Calculated properties

Task: estimate the PBEsol result for InP grown cation-first on Ga3InAs4 that is strained by +0.25%.
Answer: size of the barrier's strain 1.65 %

Task: estimate the PBEsol result for CdS/GaAs (anion first, ε = +0.8% in GaAs).
Answer: size of the barrier's strain 2.04 %